First-principles data

With r2SCAN, we obtain for HfTiNi4Al2 (space group P4/mmm) a formation energy per atom of -0.63 eV per atom. Calculations on Hf4Mn2In5 (space group P2/m) with r2SCAN yield a V/N of 20.6 Å³ per atom. With r2SCAN+U+rVV10, we obtain for CoBr2·2H2O (space group C2/m, no. 12) a magnitude of the O quadrupole coupling constant of 9.98 MHz, a highest O NQR frequency of 2.84 MHz, an EFG tensor eigenvalue V_zz for H of 3.77 ×10²¹ V/m², a (V_xx − V_yy)/V_zz at the H site of 0.14, a magnitude of the H quadrupole coupling constant of 0.260 MHz and a highest H NQR frequency of 0.205 MHz. Calculations on CaRh2Sb2 (space group C2/m, no. 12) with r2SCAN yield an interband imaginary permittivity ε″ at 0.5 eV of 22, an interband imaginary permittivity ε″ at 0.75 eV of 22, an interband imaginary permittivity ε″ at 1 eV of 18, an interband imaginary permittivity ε″ at 1.25 eV of 14, an interband imaginary permittivity ε″ at 1.5 eV of 14 and an interband imaginary permittivity ε″ at 2 eV of 16. With r2SCAN, we obtain for BaSbF7 (space group P-1, no. 2) a Ba 5p PDOS per atom integrated over occupied states of 5.9, a Ba 5p-band center vs. VBM (occupied states) of -9.03 eV, a Sb 5s PDOS per atom integrated over occupied states of 0.6, a Sb 5s-band center vs. VBM (occupied states) of -8.34 eV, a Sb 5p PDOS per atom integrated over occupied states of 0.8 and a Sb 5p-band center vs. VBM (occupied states) of -5.32 eV. Calculations on C6H7N5O4S (space group P-1) with r2SCAN+rVV10 yield an electron effective mass m_e* (5° off the b-axis) of 4.4 m_0, an effective mass of electrons at an angle of 5° to the normal of the (100) plane of 14 m_0 and an effective electron mass at 11° to the ab-plane normal of 47 m_0. With r2SCAN, we obtain for LuIrH3 (space group Cmcm, no. 63) a Lu 5d PDOS per atom integrated over occupied states of 2.1, an occupied Lu 5d band center relative to the Fermi level of -4.67 eV, a Lu 4f PDOS per atom integrated over occupied states of 14, an occupied Lu 4f band center relative to the Fermi level of -5.47 eV, an Ir 5d PDOS per atom integrated over occupied states of 8.0 and an occupied Ir 5d band center relative to the Fermi level of -3.74 eV. With r2SCAN+rVV10, we obtain for K3ErTm2Se6 (space group C2/m, no. 12) a Tm–Se nearest-neighbor distance of 2.83 Å, an Er–Se nearest-neighbor distance of 2.84 Å and a K–Se nearest-neighbor distance of 3.25 Å. With r2SCAN, we obtain for Au3In2Bi (space group Cmcm, no. 63) an ω_p of 5.40 eV, a root-mean-square Fermi velocity of 8.88 ×10⁵ m/s, a ρ_0 × λ of 15.9 ×10⁻¹⁶ Ω m², a plasma frequency along the direction where it is lowest of 4.99 eV, a max. plasma freq. of 5.66 eV and a ρ × λ (best axis) of 13.9 ×10⁻¹⁶ Ω m². Calculations on Zr2Zn3Sn (space group Fmmm) with r2SCAN yield a DOS(E_F) (with SOC) of 0.35 per eV per atom. With r2SCAN, we obtain for hexagonal YPdAl (space group P-62m) an interband imaginary permittivity ε″ at 3 eV of 12 and an interband imaginary permittivity ε″ at 5 eV of 6.8. With r2SCAN, we obtain for CrFe3 (space group Cmmm, no. 65) a Cr 3d partial density of states at the Fermi level per eV per Cr atom of 0.90 and a Fe 3d partial density of states at the Fermi level per eV per Fe atom of 0.42. Calculations on HoMnCu4P3 (space group Pnma) with r2SCAN yield a Ho 5d partial density of states at the Fermi level per eV per Ho atom of 0.087, a Mn 3d partial density of states at the Fermi level per eV per Mn atom of 0.062, a Cu 3d partial density of states at the Fermi level per eV per Cu atom of 0.018 and a P 3p partial density of states at the Fermi level per eV per P atom of 0.049. With r2SCAN, we obtain for TlCrTeO6 (space group P-31c, no. 163) a VB1–VB2 splitting in the spin channel of the VBM of 0.00 eV. With r2SCAN+rVV10, we obtain for K3Ce3MgSe8 (space group R-3m, no. 166) an EFG tensor eigenvalue V_zz for K of -1.39 ×10²¹ V/m², a (V_xx − V_yy)/V_zz at the K site of 0.43, a magnitude of the K quadrupole coupling constant of 2.03 MHz, a highest K NQR frequency of 1.05 MHz, an EFG tensor eigenvalue V_zz for Mg of 0.09 ×10²¹ V/m² and a (V_xx − V_yy)/V_zz at the Mg site of 0.00. With r2SCAN+rVV10 shifted to the HSE06 gap, we obtain for PdC10N2H8Br2Cl2 (space group P-1, no. 2) a direct-transition absorption onset at α = 1 × 10⁴ cm⁻¹ of 4.42 eV, a calculated offset of the absorption onset above the band gap of 0.29 eV, a direct-transition absorption onset at α = 10 × 10⁴ cm⁻¹ of 4.73 eV, a direct-transition absorption coefficient α(589 nm) of 0.00 per μm and an ideal solar cell efficiency η (thickness L = 0.5 μm, direct absorption) of 0.0 %. Calculations on LaAuAl4Ge2 (space group R-3m) with r2SCAN yield a formation energy per atom of -0.55 eV per atom. With r2SCAN+rVV10, we obtain for C11H6ClMnO4S (space group P-1, no. 2) a slope of E_g versus pressure of -10.6 meV/GPa, a calculated volume deformation potential of the band gap a_V of 0.11 eV, a calculated V(∂E_g^dir/∂V) of 0.11 eV and a bulk modulus under hydrostatic loading of 10.1 GPa. Calculations on calcium chromate(VI) (CaCrO4) (space group Cmcm, no. 63) with r2SCAN yield an effective mass of holes in the a direction of 2.1 m_0, a hole effective mass along the b axis of 3.9 m_0 and a m*_h,∥c of 7.6 m_0. With r2SCAN, we obtain for LaGa2Ge (space group P4/mmm) a Ga 4p PDOS per atom integrated over occupied states of 1.8, an occupied Ga 4p band center relative to the Fermi level of -3.06 eV, a Ge 4s PDOS per atom integrated over occupied states of 1.4, an occupied Ge 4s band center relative to the Fermi level of -7.89 eV, a Ge 4p PDOS per atom integrated over occupied states of 2.5 and an occupied Ge 4p band center relative to the Fermi level of -2.47 eV. With r2SCAN, we obtain for Ca2Y3S6 (space group C2/m, no. 12) an Y–S nearest-neighbor distance of 2.73 Å and a Ca–S nearest-neighbor distance of 2.83 Å. With r2SCAN+rVV10, we obtain for Ba3Sn4P6 (space group P2_1/m, no. 11) a VB1–VB2 splitting of 0.05 eV. Calculations on FrBCl4 (space group Pmn2_1, no. 31) with r2SCAN+rVV10 yield a V/N of 30.9 Å³ per atom. Calculations on MgRu2Si (space group Cmcm) with r2SCAN yield a hyperbolic bandwidth of 0.31 eV and a mean ε2 over 800–2500 nm (interband only, no Drude term) of 30.